Calculated properties

CdZn2Te3 (Cc) | r2SCAN + spin-orbit coupling | undoped Seebeck coefficient with scattering by density of states (900 K) -738 μV/K
magnesium indium telluride (MgIn$_2$Te$_4$) (I$\bar{4}$), temperature: 300 K | r2SCAN+rVV10 | lattice thermal conductivity 2.8 W/(m K) | isotopically pure lattice thermal conductivity 2.8 W/(m K) | lattice thermal conductivity in 100 nm grains 1.7 W/(m K) | lattice thermal diffusivity 2.5 mm²/s | isochoric heat capacity 1.13 MJ/(m³ K) | heat capacity weighted anharmonic linewidth percent of frequency 1.1
ZnNi$_2$F$_6$ (P4$_2$/mnm) | r2SCAN+U and HSE06 | highest polar longitudinal frequency 540 cm-1
Y$_5$N (R$\bar{3}$m) | DFT (r2SCAN) | mean phonon frequency (Y) 125 cm-1 | mean phonon frequency (N) 344 cm-1